Ru(0001) on In2O3(110) (bixbyite structure)
functional: r2SCAN+rVV10
remark: this method failed a lab check: a work of adhesion's change between two substrates
work of separation: 2.09 J/m^2
work of adhesion W_ad (at most 2γ_metal): 2.09 J/m^2
Young–Dupré contact angle: 111 deg